3C polytype of SiC (F-43m) with magnesium substituting for 6.25% of the silicon at a dopant density of 3.0×10²¹ cm⁻³, without spin-orbit coupling, periodic arrangement of neutral dopant atoms, undoped bulk r2SCAN cell dimensions; HSE06 on r²SCAN geometries (remark: not checked against measurements; a negative gap means that bands overlap; its carriers are neither clearly free nor bound); theoretical gap between occupied and unoccupied bands of the doped supercell at the sampled k-points: -0.390 eV